When 2H-vanadium diselenide (P6_3/mmc) is calculated with rVV10, the V/N is 20.9 Å3/atom.